First-principles data

diamond cubic silicon, As–C complex (As<sub>Si</sub>–C<sub>i</sub>), charge 0, spin 1/2, about Cs symmetry, nucleus: Si with 1 C at 1.86 Å and 3 Si at 2.32 to 2.43 Å, 1.86 Å from the atom with the most spin by r2SCAN on HSE06 geometries (remark: sensitive to the k-mesh; the isotropic part lacks core polarization) -> Fermi-contact hyperfine coupling a for silicon-29 32.6 MHz, anisotropic ²⁹Si hyperfine constant b (A∥ = a + 2b) -0.72 MHz
4H-silicon carbide, As–C complex (As<sub>Si</sub>–C<sub>i</sub>), 4H polytype, charge 0, spin 1/2, on the hexagonal site of Si, about Cs symmetry, nucleus: Si with 5 C at 1.91 to 2.10 Å, 1.98 Å from the atom with the most spin by r2SCAN on HSE06 geometries (remark: the isotropic part lacks core polarization) -> Fermi-contact hyperfine coupling a for silicon-29 13.1 MHz, anisotropic ²⁹Si hyperfine constant b (A∥ = a + 2b) 0.66 MHz